Calculated properties

dehydrated a-SiO2 surface carrying free OH groups (1.4 per nm²) alongside strained, exposed Si atoms, surface O atom (bonded to H and Si; donating an H bond to O; 1.2 Å below the adsorbate-free surface's top heavy atom) beside reacted H2O (split into OH (on Si) and H (on O)), θ = 0.69 nm⁻²
functional: r²SCAN+rVV10
remark: one small patch, and a learned potential made the glass; the surface is metastable, as it has a lower form; other products may be lower
O-H bond distance: 0.97 angstrom
O-Si bond distance: 1.60 angstrom
hydrogen-bond distance from the donated H to the O acceptor: 1.81 angstrom